First-principles data

With transition-state theory on HSE06-D3(BJ)//r²SCAN+rVV10, we obtain for dicarbonyl(cyclopentadienyl)(ethyl)ruthenium adsorbed on a full inhibitor layer of acetic acid (bound by AcOH + OH* → C2H3O2* + H2O; 0.7 per nm²) on methyl-functionalized amorphous SiO₂ (model of SiOCH) with 2.8 Si-CH₃/nm² and 1.4 OH/nm² (1.45 nm² cell, gas at 10 Pa) (remark: not checked against measurements; one patch of a glass that a learned potential made; the slab may have a lower form; with estimated vibrations) a log10 of the equilibrium fractional coverage by the intact molecule, ignoring reactions (250 °C) of -8.4.